| formula | space group | functional | remark | heat of formation [eV per atom] |
|---|---|---|---|---|
| hexagonal HfNbC2 | P-6m2 | GGA-PBE | - | -0.18 |
| monoclinic In2Si2O7 | C2/m | revTPSS | doubtful: it includes the strain energy of another functional's geometry | -2.28 |